Computed values

[r²SCAN+rVV10] bare, unpassivated (100) MgO, surface Mg atom (bonded to 5 O, and to N of the adsorbate; 0.1 Å above the adsorbate-free surface's top heavy atom; one of 3 alike) beside intact adsorbed Hf(NEtMe)4, adsorbed at an areal density of 0.71/nm²: Mg-O bond length (min) = 2.06 Å, maximum Mg–O bond length = 2.21 Å, Mg–N bond length to the adsorbate = 2.46 Å